Simulation summary

NaHS·H$_2$O (C2/m, no. 12) by DFT-HSE06 → calculated band gap 4.70 eV
double perovskite Sr$_2$ScTaO$_6$ (P2$_1$/c, no. 14) by DFT-HSE06 → calculated band gap 5.12 eV